Computed values

a single Cu adatom on two layers of pseudomorphic Rh on Cu(111) was studied in transition-state theory on RPBE (remark: not checked against measurements; the adatom is partly embedded, or the surface buckles under it; probably depends on the cell's size; the added element's arrangement is assumed; the prefactor is assumed, and may be tenfold off; only a scale, as the barrier is under 3 kT), where its hopping rate per path in the easiest direction at 25 °C equals 3.5e+11 s⁻¹, its hopping rate per path in the easiest direction at 100 °C equals 7.8e+11 s⁻¹, its hopping rate per path in the easiest direction at 250 °C equals 2.1e+12 s⁻¹ and its hopping rate per path in the easiest direction at 400 °C equals 3.9e+12 s⁻¹.